First-principles data

La1 P1 Pt1 (P-6m2, no. 187)
functional: r2SCAN meta-GGA
average QTAIM atomic volume of La: 20.4 Å³
average QTAIM atomic volume of Pt: 23.4 Å³
average QTAIM atomic volume of P: 19.9 Å³

Ir1 La1 Y1 (C2/m, no. 12)
functional: r2SCAN meta-GGA
average QTAIM atomic volume of La: 26.4 Å³
average QTAIM atomic volume of Y: 16.7 Å³
average QTAIM atomic volume of Ir: 37.5 Å³

Cl8 Cs1 Ga1 Pb2 (P-1, no. 2)
functional: r2SCAN+rVV10
average QTAIM atomic volume of Cs: 37.0 Å³
average QTAIM atomic volume of Pb: 24.3 Å³
average QTAIM atomic volume of Ga: 8.9 Å³
average QTAIM atomic volume of Cl: 30.9 Å³

Ca2 Ir3 Nb1 (P63/mmc, no. 194)
functional: r2SCAN meta-GGA
average QTAIM atomic volume of Ca: 12.3 Å³
average QTAIM atomic volume of Nb: 15.2 Å³
average QTAIM atomic volume of Ir: 23.9 Å³

F1 Fe1 O3 Te1 (P21/c, no. 14)
functional: r2SCAN+U
average QTAIM atomic volume of Fe: 7.6 Å³
average QTAIM atomic volume of Te: 17.0 Å³
average QTAIM atomic volume of O: 14.4 Å³
average QTAIM atomic volume of F: 12.9 Å³

Mn3GeN (I4/mcm)
functional: r2SCAN meta-GGA
average QTAIM atomic volume of Mn: 10.9 Å³
average QTAIM atomic volume of Ge: 19.9 Å³
average QTAIM atomic volume of N: 10.0 Å³

Sr3CuSn3 (C2/m)
functional: r2SCAN meta-GGA
average QTAIM atomic volume of Sr: 21.6 Å³
average QTAIM atomic volume of Cu: 22.6 Å³
average QTAIM atomic volume of Sn: 41.8 Å³

La3As2Se (Immm)
functional: r2SCAN+rVV10
average QTAIM atomic volume of La: 23.1 Å³
average QTAIM atomic volume of As: 35.4 Å³
average QTAIM atomic volume of Se: 33.7 Å³

NbVNiRh (Pmmm)
functional: r2SCAN meta-GGA
average QTAIM atomic volume of Nb: 13.5 Å³
average QTAIM atomic volume of V: 10.4 Å³
average QTAIM atomic volume of Ni: 13.4 Å³
average QTAIM atomic volume of Rh: 17.8 Å³

KNaS (Pnma)
functional: r2SCAN meta-GGA
average QTAIM atomic volume of K: 22.0 Å³
average QTAIM atomic volume of Na: 10.0 Å³
average QTAIM atomic volume of S: 42.8 Å³

BaPt3Ga2 (P6/mmm)
functional: r2SCAN meta-GGA
average QTAIM atomic volume of Ba: 23.3 Å³
average QTAIM atomic volume of Pt: 22.0 Å³
average QTAIM atomic volume of Ga: 12.7 Å³

Ga2 Mg2 Pt3 (R-3m, no. 166)
functional: r2SCAN meta-GGA
average QTAIM atomic volume of Mg: 6.1 Å³
average QTAIM atomic volume of Pt: 25.5 Å³
average QTAIM atomic volume of Ga: 13.0 Å³